Calculated properties

Crystal & Space group & System & Functional & Remark & Surface formation energy [J m⁻²] \\
\hline
Na2 Pd1 S2 & Cmc2$_{1}$, #36 & (001) surface plane & r²SCAN & - & 0.3 \\
Fe11 Rh5 & P4/mmm, #123 & (201) surface plane & r²SCAN & - & 2.5 \\
Nd1 Ni2 Sn2 & P4/nmm, #129 & (104) surface plane, non-spin-polarized & r²SCAN & - & 1.2 \\
trirutile MgTa$_{2}$O$_{6}$ & - & (110) surface plane & r2SCAN+rVV10 & - & 1.3 \\
B3 Nb1 Ti1 & Cmcm, #63 & (010) surface plane & r²SCAN & - & 3.4 \\
Pr1 Pt2 Si1 & Pnma, #62 & (011) surface plane & r²SCAN & - & 1.1 \\
chalcopyrite CdGeAs$_{2}$ & - & (100) surface plane & r²SCAN & - & 0.7 \\
realgar (As$_{4}$S$_{4}$) & P2$_{1}$/c, #14 & (021) surface plane & r2SCAN+rVV10 & - & 0.2 \\
Mn1 O22 Pb18 Ti1 & I4, #79 & (001) surface plane & r2SCAN+rVV10 & - & 0.2 \\
Bi3InSe6 & R3m & (10-17) surface & r2SCAN+rVV10 & - & 0.5 \\
Ba3 Cu1 Pd2 & Pnma, #62 & (001) surface plane & r2SCAN+rVV10 & - & 0.6 \\
InSb-IV & Cmcm, #63 & (001) surface plane & r2SCAN+rVV10 & - & 0.5 \\
A15 Zr3Sn & Pm-3n & (321) surface & r²SCAN & - & 1.6 \\
Ag4 F48 Nb1 Ta7 & P1, #1 & (100) surface plane & r2SCAN+D4 & - & 0.1 \\
P2 S1 Sn4 & R$\bar{3}$m, #166 & (0001) surface plane & r2SCAN+rVV10 & - & 0.4 \\
β-NaFeO2-type MgSiN$_{2}$ & - & (010) surface plane & r2SCAN+rVV10 & - & 2.4 \\
HfGe & Cmcm & (001) surface & r²SCAN & - & 1.5 \\
Lu2 O6 U1 & P2/c, #13 & (21$\bar{1}$) surface plane & r²SCAN & - & 0.9 \\
La8 Lu1 O24 Sc7 & P$\bar{1}$, #2 & (201) surface plane & r²SCAN & - & 1.2 \\
kesterite Ag$_{2}$ZnSiSe$_{4}$ & - & (001) surface plane & r²SCAN & may be polar & 0.5 \\
Ba1 Bi1 Pt1 & P$\bar{6}$m2, #187 & (0001) surface plane & r2SCAN+rVV10 & - & 0.8 \\
Hf6Cu7Zn16 & Fm-3m & (110) surface & r2SCAN+rVV10 & - & 2.0 \\
Al1 Ti2 Zn2 & P4/m, #83 & (211) surface plane & r²SCAN & - & 1.7 \\
Co2 Si2 U1 & I4/mmm, #139 & (001) surface plane & r²SCAN & - & 2.0 \\
Al1 B1 Cu2 Se4 & I$\bar{4}$, #82 & (103) surface plane & r2SCAN+rVV10 & - & 0.7 \\
P3 Sc4 Te1 & P6$_{3}$/mmc, #194 & (10$\bar{1}$2) surface plane & r²SCAN & - & 1.2 \\
SrPd2Al9 & I41/amd & (100) surface & r²SCAN & - & 0.9 \\
Mn1 Mo1 V4 & P4/mmm, #123 & (111) surface plane & r²SCAN & - & 2.7 \\
Nb1 Tc2 Zr1 & Fm$\bar{3}$m, #225 & (111) surface plane & r²SCAN & - & 2.9 \\
Ga1 O3 Si1 & I4$_{1}$/a, #88 & (112) surface plane & r²SCAN & may be polar & 0.9 \\
B6 V5 & Cmmm, #65 & (131) surface plane & r2SCAN+rVV10 & - & 3.5 \\
N1 Ni3 Zn1 & Pm$\bar{3}$m, #221 & (310) surface plane, non-spin-polarized & r²SCAN & - & 1.8 \\